Calculated properties

According to DD-PBE0 on HSE06 geometries, a N–Zr defect pair (N_{O}–Zr_{Al}) in sapphire (aluminium oxide) (charge +1, spin 1/2, about C1 symmetry, nucleus: Al with 5 O at 1.81 to 2.03 Å and 1 N at 1.93 Å, 1.93 Å from the atom with the most spin) has a net spin within the atom's Voronoi cell of 0.000 electrons.
According to DD-PBE0 on HSE06 geometries, Tc on Ti's site in rutile TiO2 in P42/mnm (charge 0, spin 3/2, about D2h symmetry, nucleus: Ti with 6 O at 1.92 to 1.99 Å, 3.57 Å from the atom with the most spin, mean of 4 alike) has a net spin within the atom's Voronoi cell of 0.020 electrons.
According to PBEsol on HSE06 geometries, a Co substitutional on Si (Co_{Si}) in sinoite (disilicon dinitride oxide) (charge -2, spin 3/2, about C1 symmetry, nucleus: Co with 1 O at 1.87 Å and 3 N at 1.95 to 1.96 Å, part of the defect and with the most spin) has a net spin within the atom's Voronoi cell of 2.454 electrons.
According to r²SCAN on HSE06 geometries, a Mn interstitial defect (Mn_{i}) in zinc-blende GeSi (an ordered alloy, charge +1, spin 2, about C3v symmetry, nucleus: Si with 1 Mn at 2.40 Å and 4 Ge at 2.40 to 2.47 Å, 2.4 Å from the atom with the most spin) has a net spin within the atom's Voronoi cell of 0.027 electrons.
At the PBEsol on HSE06 geometries level, a Ru substitutional on Si (Ru_{Si}) in 3C-carborundum (3C polytype, charge +1, spin 1/2, about D2d symmetry, nucleus: Si with 4 C at 1.88 to 1.92 Å, 3.11 Å from the atom with the most spin, mean of 4 alike) shows a net spin within the atom's Voronoi cell of 0.021 electrons.
According to DD-PBE0 on HSE06 geometries, a F–vacancy defect pair (F_{O}–V_{O}) in A-lanthanum(III) oxide (charge -1, spin 1, on the O site with 6 La at a mean 2.73 Å and the O site with 4 La at a mean 2.39 Å, about Cs symmetry, nucleus: La with 6 O at 2.38 to 2.85 Å, 3.68 Å from the atom with the most spin) has a net spin within the atom's Voronoi cell of 0.107 electrons.
According to hybrid DFT (HSE06), a Mg–Y defect pair (Mg_{Al}–Y_{Al}) in wurtzite aluminium nitride (charge +1, spin 1, about C1 symmetry, nucleus: Y with 5 N at 2.14 to 2.83 Å, part of the defect, 2.19 Å from the atom with the most spin) has a net spin within the atom's Voronoi cell of 0.055 electrons, a PAW-sphere s spin population of the atom of 0.002 electrons, a N_p↑ − N_p↓ in the atom's PAW sphere of 0.070 electrons, an integrated d spin density inside the atomic PAW sphere of 0.065 electrons and a f-orbital spin population in the atom's PAW sphere of 0.008 electrons.
According to DD-PBE0 on HSE06 geometries, a Pt–Sn defect pair (Pt_{Si}–Sn_{Si}) in diamond cubic elemental silicon (charge -1, spin 1/2, about C1 symmetry, nucleus: Si with 1 Pt at 2.31 Å and 3 Si at 2.32 to 2.38 Å, 2.31 Å from the atom with the most spin) (remark: sensitive to the k-mesh) has a net spin within the atom's Voronoi cell of 0.129 electrons.
At the PBEsol on HSE06 geometries level, an Al–La defect pair (Al_{Hf}–La_{Hf}) in monoclinic hafnium dioxide (charge -1, spin 1/2, about C1 symmetry, nucleus: Hf with 7 O at 2.06 to 2.21 Å, 3.06 Å from the atom with the most spin) (remark: this charge is never the stable one) shows a net spin within the atom's Voronoi cell of -0.004 electrons.
At the DD-PBE0 on HSE06 geometries level, an In antisite on the P site (In_{P}) in zinc-blende indium(III) phosphide in #216 (charge +3, spin 1/2, about Cs symmetry, nucleus: P with 4 In at 2.54 to 2.56 Å, 7.39 Å from the atom with the most spin, mean of 2 alike) (remark: this charge is never the stable one) shows a net spin within the atom's Voronoi cell of 0.017 electrons.
At the DD-PBE0 on HSE06 geometries level, a Ga–vacancy defect pair (Ga_{As}–V_{As}) in zinc-blende gallium(III) arsenide in #216 (charge +2, spin 1/2, about Cs symmetry, nucleus: Ga with 4 As at 2.45 to 2.47 Å, 6.15 Å from the atom with the most spin, mean of 2 alike) (remark: probably depends on the cell's size) shows a net spin within the atom's Voronoi cell of 0.018 electrons.
At the hybrid DFT (HSE06) level, a N–Y defect pair (N_{O}–Y_{Zr}) in hafnium zirconate (HfZrO4) in #7 (polar orthorhombic phase, Hf and Zr in alternate (001) planes, charge +1, spin 1/2, on the O site with 2 Hf and 1 Zr at a mean 2.11 Å, about C1 symmetry, nucleus: Y with 7 O at 2.15 to 3.02 Å and 1 N at 2.62 Å, part of the defect, 2.62 Å from the atom with the most spin) shows a net spin within the atom's Voronoi cell of 0.022 electrons, a PAW-sphere s spin population of the atom of 0.003 electrons, a N_p↑ − N_p↓ in the atom's PAW sphere of 0.014 electrons, an integrated d spin density inside the atomic PAW sphere of 0.015 electrons and a f-orbital spin population in the atom's PAW sphere of 0.003 electrons.